First-principles data

1. Mg at the Σ13 symmetric tilt grain boundary of hcp Ru with boundary plane (31-40) and tilt axis [0001], solute coverage of one atom per 0.83 nm²: RPBE (remark: the same calculation in r2SCAN missed its lab check) segregation energy at the preferred site with respect to the substitutional position in bulk Ru (negative = exothermic) -1.25 eV